When Ru at the Σ7 (111) twist grain boundary in fcc Cu (one solute atom per 1.16 nm²) is calculated with r²SCAN (remark: this method missed its lab check), the segregation energy from a substitutional site in bulk Cu (negative if bound) (most stable site) is 0.02 eV.